First-principles data

According to r²SCAN+U, MnCa2SbO6 [P21/m] has a ρ_calc of 4.97 g cm⁻³ and an E_hull (compound itself excluded from the hull) of 13 meV/atom.

At the r²SCAN+rVV10 level, Mn3Rb2Te4 [Ccce] shows a ρ_calc of 4.76 g cm⁻³, an E_hull (compound itself excluded from the hull) of -61 meV/atom and an atomisation energy per atom of 3.36 eV/atom.

At the vdW-DF-cx level, Sm(OH)S·H2O [Pm] shows a heat of formation of -1.58 eV/atom.

According to r²SCAN, TiFeCo4Ge2 [P4/mmm] has a largest atomic magnetic moment of 3.12 μ_B, a magnetic polarization J of 0.98 T, an abs(P(E_F)) of 100 % and an energy gain of the FM state over the most stable alternative spin configuration of 11 meV per magnetic atom.

According to GGA-PBE, Zr7As3 [P63mc] (no spin) has a ρ_calc of 6.94 g cm⁻³, an atomisation energy per atom of 6.02 eV/atom and a density of states at the Fermi level of 0.97 per eV per atom.

At the GGA-PBE level, Au2ThNaGe2 [P-3m1] shows a ρ_calc of 9.87 g cm⁻³, an E_hull (compound itself excluded from the hull) of 23 meV/atom, an atomisation energy per atom of 3.99 eV/atom and a density of states at the Fermi level of 0.56 per eV per atom.

At the r²SCAN+rVV10 level, La3SrRb3Se7 [R3m] shows a net spin moment of 0.00 μ_B/atom.

Experimentally, Ga0.2In0.8P (alloy, F-43m) has a band gap of 1.54 eV (single crystal, 300 K, direct, absorption). According to HSE06, In4GaP5 [P21] has a calculated minimum direct band gap of 1.64 eV.

At the r²SCAN+rVV10 level, Cs2SiH2Br4 [I4/mmm] shows a ρ_calc of 3.55 g cm⁻³, an E_hull (compound itself excluded from the hull) of 35 meV/atom and an atomisation energy per atom of 3.02 eV/atom.

According to r²SCAN+U, Co2F7 [P-1] (remark: the magnetic order is undecided) has a net spin moment of 0.11 μ_B/atom.

According to r²SCAN, Li2Se [F-43m] has a calculated band gap of 3.85 eV.

According to r²SCAN+U, CoNa2TeO6 [R3] has a ρ_calc of 4.63 g cm⁻³ and an E_hull (compound itself excluded from the hull) of 10 meV/atom.

According to r²SCAN, CrNiSe2 [R3m] has a heat of formation of -0.53 eV/atom.

At the r²SCAN+rVV10 level, SnCu2Te3 [Imm2] shows a net spin moment of 0.00 μ_B/atom.

According to GGA-PBE, Bi2GaNaCs2 [Ibam] has an average volume per atom of 41.3 A^3/atom.

According to r²SCAN, AlTh2As [Pmmn] (no spin) has an average volume per atom of 27.2 A^3/atom.